When LaHf2CuP4 in Cmcm is calculated with r²SCAN, the reflectance (λ = 450 nm) is 51 %, the reflectance (λ = 550 nm) is 49 %, the reflectance (λ = 633 nm) is 48 % and the reflectance (λ = 650 nm) is 48 %. When MgZrRh4Zn2 in P4/mmm is calculated with r²SCAN, the interband ε_2 at 3 eV is 15 and the interband ε_2 at 5 eV is 8.3.